Simulation summary

We ran TASK on Ca2CrN3(100) surface (space group P-1, #2) (thickness t = 9.4 Å) and found that its electron affinity is 1.05 eV.

When In3Al2N3P2(010) surface (space group Cm, #8) (thickness t = 3.6 Å) is calculated with r2SCAN, the electron affinity is 3.52 eV.